{"formula": "NbAuLi", "sg": "Cmme", "xc": "r2SCAN", "density of states within about 0.2 eV of the Fermi level [states/eV per atom]": 0.440}
{"formula": "TiAlTa2C4", "sg": "P2/m", "xc": "PBEsol", "remark": "without LO-TO splitting", "highest zone-center phonon frequency [cm⁻¹]": 750}
{"formula": "Pb4SSe2Te", "sg": "R3m", "case": "+3% biaxial strain in the (11-20) plane, other dimensions held", "xc": "vdW-DF-C09", "energy relative to the unstrained cell [meV/atom]": 18.97, "mean in-plane stress, positive in tension [GPa]": 2.981}
{"formula": "Ge7C9", "sg": "P3m1", "xc": "PBEsol", "elastic constant C44 [GPa]": 108.2, "Poisson's ratio (Hill average)": 0.204, "longitudinal speed of sound in a polycrystal [km/s]": 8.014, "transverse speed of sound in a polycrystal [km/s]": 4.886, "elastic Debye temperature [K]": 715.4}
{"formula": "YFBr2", "sg": "P63/mmc", "xc": "HSE06+D3", "volume [Å³ per atom]": 24.4}
{"formula": "NbWSe4", "sg": "Cm", "xc": "r2SCAN", "density of states within about 0.2 eV of the Fermi level [states/eV per atom]": 0.425}
{"formula": "ilmenite-type NaMnCl3", "case": "(11-20) biaxial strain, ε∥ = +3%, ε⊥ = 0", "xc": "optB86b-vdW", "largest spin moment on one atom [μB]": 4.450}
{"formula": "MgLaNi2P2", "sg": "P-3m1", "case": "(11-20) biaxial strain, ε∥ = -1.5%, ε⊥ = 0", "xc": "HSE06", "remark": "without LO-TO splitting", "highest zone-center phonon frequency [cm⁻¹]": 344}
{"formula": "Li5Zn4", "sg": "P-3m1", "xc": "r2SCAN", "density of states within about 0.2 eV of the Fermi level [states/eV per atom]": 0.321}
{"formula": "Sc3Rh2In3", "sg": "P-62m", "xc": "PET-OMAD-S (machine-learned potential)", "elastic constant C44 [GPa]": 59.67, "Poisson's ratio (Hill average)": 0.279, "longitudinal speed of sound in a polycrystal [km/s]": 4.719, "transverse speed of sound in a polycrystal [km/s]": 2.611, "elastic Debye temperature [K]": 323.5}
{"formula": "PtSeTe", "sg": "P-3m1", "xc": "r2SCAN+D3(BJ)", "lowest optical phonon at the zone centre (negative if imaginary) [cm⁻¹]": 36.58}
{"formula": "Ba3La", "sg": "Cmmm", "xc": "HISS", "lowest optical phonon at the zone centre (negative if imaginary) [cm⁻¹]": 17.10}
{"formula": "Zr8FeNiCo2", "sg": "P422", "xc": "EAM (force field)", "remark": "doubtful: it relaxed to a cell whose proportions differ from the given one's by over 8%", "bulk modulus [GPa]": 128}
{"formula": "Ga2B4As3Sb3", "sg": "P3m1", "case": "+2% equibiaxial strain in (0001)", "xc": "r2SCAN", "volume [Å³ per atom]": 19.5}
{"formula": "Li2Zn2AsP", "sg": "Cm", "xc": "SevenNet-l3i5 (machine-learned potential)", "volume [Å³ per atom]": 16.2}
{"formula": "BeZnGe2N4", "sg": "I-4", "xc": "PET-OMat-S (machine-learned potential)", "bulk modulus [GPa]": 173}
{"formula": "Mg2SnGe2O8", "sg": "C2/m", "xc": "r2SCAN", "volume [Å³ per atom]": 10.9}
{"formula": "Ta5Pt", "sg": "Cmmm", "xc": "PBEsol", "volume [Å³ per atom]": 17.1}
{"formula": "BeS", "sg": "P-3m1", "case": "-1% equibiaxial strain in (0001)", "xc": "rVV10", "volume [Å³ per atom]": 15.6}
{"formula": "Fr2CuAgTiSe4", "sg": "C222", "case": "keeping the Fr2CuAgTiTe4 lattice", "xc": "PET-MAD-S 1.6+D3(BJ) (machine-learned potential)", "remark": "without LO-TO splitting", "highest zone-center phonon frequency [cm⁻¹]": 296}
{"formula": "AlSe", "sg": "R3m", "xc": "HSE06+D3(BJ)", "remark": "doubtful: it includes the strain energy of another functional's geometry", "formation energy [eV per atom]": -0.79}
{"formula": "TaSnSe2", "sg": "P-6m2", "case": "-2.25% [1-100] uniaxial strain", "xc": "HSE06", "density of states within about 0.2 eV of the Fermi level [states/eV per atom]": 0.301, "mean Fermi velocity [10⁵ m/s]": 5.734, "energy relative to the unstrained cell [meV/atom]": 5.466, "uniaxial stress, positive in tension [GPa]": -3.356}
{"formula": "InGa4As5", "sg": "Imm2", "xc": "PET-MAD-S 1.6 (machine-learned potential)", "formation energy [eV per atom]": -0.42}
{"formula": "Sn3GeSe4", "sg": "Pm", "xc": "rVV10", "lowest optical phonon at the zone centre (negative if imaginary) [cm⁻¹]": 24.30}